First-principles data

[r²SCAN+rVV10] (0001)-oriented wurtzite Al₀.₆₇Sc₀.₃₃N between short-circuited ruthenium-terminated RuAl(001) electrodes, abrupt-interface single-domain slab with 8 cation planes, minority cations forming ordered zigzag chains, film lattice imposed in plane on CsCl-type RuAl (remark: not checked against measurements): second in-plane principal strain ε_2 of the electrode lattice-matched to the film (tension positive) = -5.5 %, major principal strain imposed on the electrode to fit the film (positive in tension) = -1.3 %